crystal	space group	case	method	remark	result
(010) CuAlSeTe surface	Cc	16.3 Å slab	WC	doubtful: it includes the strain energy of another functional's geometry	E_surf 0.5 J m-2
(110) L21 Zr2TiAl surface	-	7.2 Å slab	LDA	-	electron work function 4.3 eV
HfWSi	Pnma	neutral Si vacancy, 24-atom cell, from the pure elements	PBEsol	-	ΔEf 3.9 eV
(001) BeTlCl3 surface	C2/m	10.5 Å slab	HSE06	-	E_surf 0.0 J m-2
YAuO2	P6_3/mmc	aluminum on the yttrium site (Al_{Y}), site fraction 1/8	WC	-	energy of substitution 2.7 eV
ScNi2B2C	I4/mmm	-	r2SCAN	-	cell volume per atom 10 Å^3/atom
MoVS3Se	Cm	-	r2SCAN+D3(BJ)	-	density of electronic states g(E) within roughly 0.4 eV on either side of the Fermi level 0.500 states/eV per atom
(001) Pt2Ni surface	I4_1/amd	11.4 Å slab	PBEsol	-	magnetic moment per atom 0.5 μ_B/atom